Within the Boltzmann equation for a metal (r2SCAN, scaled by Ziman's formula, with PBEsol's spin-orbit correction), La3Ta2N6 [I4/mmm] is found to have a phonon contribution to the resistivity at 77 K from Ziman's formula with the r2SCAN functional and any spin-orbit coupling (SOC) correction of 6.37 μΩ cm.